- an O vacancy with added H near the interface of amorphous HfO2 on amorphous SiO2, 5.5 Å into the amorphous SiO2 from interface 1: HISS (remark: one site in one model; shallow levels aren't counted; the passivant doesn't stay bonded at the defect; its depth differs with its charge) stable charge state q at E_F = E_V (amorphous HfO2) 3 e, stable charge state at the CBM of amorphous HfO2 -1 e
- O_i near the a-HfO2/a-Al2O3 interface, 0.3 Å from interface 2 in the amorphous Al2O3 layer, with 2 Al and 1 Hf nearest neighbors at charge 0 versus 2 Al and 1 Hf at charge -2: HSE (remark: one site in one model; shallow levels aren't counted; includes a wider rearrangement of the stack; the defect moves or rebonds away from this site) stable charge state q at E_F = E_V (amorphous HfO2) 0.00 e, stable charge state at the CBM of amorphous HfO2 -2 e